DFT results

PtI(H2O)3⁺ (aq), square planar, singlet by ωB97M-V/SMD//B3LYP-D4 with no outer waters → Pt partial atomic charge (IAO) 0.75 e, partial charge of the coordinated iodine atom in the intrinsic atomic orbital basis -0.43 e, mean IAO fragment charge per aquo ligand 0.23 e, highest IAO charge on any H atom 0.458 e